r²SCAN+rVV10 run on CoCp(CO)2 adsorbed on bare GaAs(110), coverage 0.74 per nm², intact finished: shortest bond from adsorbate Co to surface Ga = 2.84 Å, largest change in Co-C bond length on adsorption = -0.037 Å, largest change in C-C bond length on adsorption = -0.037 Å